{"compound": "Hf3TiO8", "space_group": "Immm", "system": "+2.25% biaxial strain in the (001) plane", "method": "LDA", "calculated smallest valence-to-conduction band gap at the same k-point [eV]": 2.417}